intermetallic Y4PtZn2Al [R-3m] was studied in DFT (r2SCAN), where its ΔE_f equals -0.65 eV atom⁻¹.
Within DFT (r2SCAN), LuMo2O7F [P2/c] is found to have an O 2p orbital occupancy per atom of 4.7, a barycentre of the filled part of the O 2p band referenced to the valence band edge E_v of -2.19 eV, a F 2p orbital occupancy per atom of 5.6 and a barycentre of the filled part of the F 2p band referenced to the valence band edge E_v of -3.18 eV.
Within DFT (r2SCAN), intermetallic Ti2RhIr [Cmcm] is found to have a bare conduction-electron plasma energy E_p of 2.40 eV, a lowest unscreened intraband plasma energy over electric-field directions of 1.34 eV, a lowest plasmon energy ħω_pl of 12.34 eV, an α_s (opaque sample) of 44 %, a daylight transmittance of a 10 nm film of 19 % and a hyperbolic bandwidth of 0.00 eV.
Within DFT (r2SCAN), intermetallic FePdPt2 [P4/mmm] is found to have a computed band gap in the presence of spin-orbit coupling of 0.00 eV.
rubidium sodium cerium bromide (Rb2NaCeBr6) [P21/c] was studied in r²SCAN+U, where its ΔE_hull equals 15 meV atom⁻¹ and its theoretical density equals 3.71 g/cm^3.
Within hybrid DFT (HSE06), silver nickel fluoride (AgNiF4) [P21/c] is found to have a maximum magnitude of the atomic-sphere moment μ(Ni) of 1.73 Bohr magnetons and a maximum magnitude of the atomic-sphere moment μ(Ag) of 0.60 Bohr magnetons.
Within r²SCAN+U, Ba6Co11Ga2O26 [P-3m1] is found to have a computed band gap of 0.96 eV.
Within DFT (r2SCAN), K2ZnSiO4 [Pca21] is found to have a stiffness coefficient c44 of 48.5 GPa, a stiffness coefficient c55 of 43.7 GPa and a stiffness coefficient c66 of 19.1 GPa.
Within DFT (r2SCAN), intermetallic CaPt6Al12 [R-3m] is found to have a lightness (L*) of 79, a CIE a* of 1, a b* coordinate in CIELAB colour space of 0.00 and a chroma C* of 1.
Within r²SCAN+U+rVV10, Ca2FeO3Br [P4/nmm] is found to have an electron effective mass m_n* (density of states) of 15 mₑ, an effective density of states in the conduction band at 300 K of 1.4e+21 cm^-3, a splitting between the lowest CB and the next like-spin CB of 0.00 eV, a hole eff. mass of 1.4 mₑ, a density-of-states mass m_d* for holes of 3.8 mₑ and an effective density of states in the valence band at 300 K of 1.9e+20 cm^-3.
silver copper palladium oxide (Ag4CuPd3O8) [C2/m] was studied in hybrid DFT (HSE06), where its maximum magnitude of the atomic-sphere moment μ(Cu) equals 0.47 Bohr magnetons, its maximum magnitude of the atomic-sphere moment μ(Pd) equals 0.23 Bohr magnetons, its maximum magnitude of the atomic-sphere moment μ(O) equals 0.16 Bohr magnetons and its maximum magnitude of the atomic-sphere moment μ(Ag) equals 0.14 Bohr magnetons.
silver manganese fluoride (Ag3MnF7) [Cm] was studied in r²SCAN+U, where its slope of E_g versus pressure equals 4.8 meV/GPa, its computed band gap volume deformation potential equals -0.26 eV, its computed V(∂E_g^dir/∂V) equals 0.41 eV, its logarithmic derivative of the magnetic moment with respect to volume equals 0.01 and its bulk modulus equals 55.1 GPa.
Within DFT (r2SCAN), bismuth protactinium oxide (BiPaO4) [I41/amd] is found to have a Pa 5f orbital occupancy per atom of 1.5, a barycentre of the filled part of the Pa 5f band referenced to the valence band edge E_v of -2.38 eV, an O 2p orbital occupancy per atom of 4.8 and a barycentre of the filled part of the O 2p band referenced to the valence band edge E_v of -2.88 eV.
Cs2CrSe2S [C2/c] was studied in r²SCAN+rVV10, where its S quadrupolar coupling constant C_Q (absolute value) equals 11.8 MHz and its highest NQR transition frequency for S equals 5.97 MHz.
Within hybrid DFT (HSE06), NbP3O9 [Cc] is found to have a computed lowest direct bandgap of 2.05 eV.
palladium boride (Pd16B3) [C2/c] was studied in DFT (r2SCAN), where its Pd 4d orbital occupancy per atom equals 9.3, its Pd 4d-band center vs. E_F (occupied states) equals -2.59 eV, its B 2p orbital occupancy per atom equals 2.2 and its B 2p-band center vs. E_F (occupied states) equals -5.02 eV.